Simulation summary

triclinic BaHf$_{7}$IrO$_{16}$ in P1, No. 1
functional: r2SCAN0
remark: the magnetic order is undecided
net spin moment: 0.04 μB per atom

orthorhombic BiIn$_{2}$S$_{4}$ in Imma, No. 74
functional: r2SCAN+rVV10
crystal density: 5.25 g/cm³
formation energy ΔE$_{cp}$ relative to the most competing phases: 120 meV/atom
cohesive energy per atom: 3.42 eV/atom
density of states at the Fermi level: 0.25 per eV per atom

tetragonal CaCo$_{2}$Si$_{3}$ in I4/mmm, No. 139
functional: r2SCAN meta-GGA
average formation energy E$_{f}$ for a vacancy set: 1.63 eV

tetragonal Ag$_{2}$CdO$_{4}$ in I4$_{1}$/amd, No. 141
functional: r2SCAN meta-GGA
heat of formation: -0.35 eV/atom

orthorhombic Na$_{2}$SrAl$_{4}$Si$_{4}$O$_{16}$(100) slab in Iba2, No. 45
functional: r2SCAN meta-GGA
ionization potential (IP): 6.77 eV

monoclinic Y$_{4}$N$_{3}$(001) slab in C2/m, No. 12
functional: r2SCAN meta-GGA
work function: 3.31 eV

Sr2ScRuO6(100) surface in C2/m, #12
functional: HSE06, as a correction to r2SCAN+rVV10
remark: from the mean of two faces 1.8 eV apart; about 1.6 eV more on a face of like energy
HSE06 depth of the valence band maximum below the vacuum level: 5.39 eV
EA (HSE06): 3.35 eV

cubic Gd$_{3}$Ni$_{6}$Al$_{2}$ in Im-3m, No. 229
functional: r2SCAN meta-GGA
rigidity modulus: 54 GPa
modulus of elasticity in tension: 138 GPa